First-principles data

According to r2SCAN-D4//ωB97X-D3(BJ), the reactant complex of the gas-phase reaction MoH2Cp2 + Si(OH)(OSiH3)3 → MoHCp2(OH) + SiH(OSiH3)3 (singlet; second reactant: a molecular model of a lone silanol; surface modeled: silica) (remark: not checked against measurements) has an enthalpy at 298 K relative to the separated reactants of -46.8 kJ/mol. According to LAK + Boltzmann transport with a constant relaxation time, YHg3 [P63/mmc] (r2SCAN structure) (remark: the same calculation in r2SCAN missed its lab check on Hall coefficients for a constant mean free path; the mean Hall coefficient's sign depends on the scattering that is assumed) has an ordinary weak-field Hall coefficient at 295 K (negative if electron-like) (field along a) of -1.50 ×10⁻¹⁰ m³/C, an ordinary weak-field Hall coefficient at 295 K (negative if electron-like) (field along c) of -0.372 ×10⁻¹⁰ m³/C and an ordinary weak-field Hall coefficient at 295 K (negative if electron-like) (averaged over directions) of -1.12 ×10⁻¹⁰ m³/C.